Simulation summary

When Y₂Zn₇In in #115 is calculated with DFT (r2SCAN), the absorption of a small sphere in water (400 to 700 nm) is 18 μm²/μm³ and the absorption of a small sphere in water (700 to 1350 nm) is 5.8 μm²/μm³.

We ran DFT (r2SCAN) on Zr2PdPtAl2 in P-6m2 and found that its absorption of a small sphere in water (400 to 700 nm) is 15 μm²/μm³ and its absorption of a small sphere in water (700 to 1350 nm) is 4.7 μm²/μm³.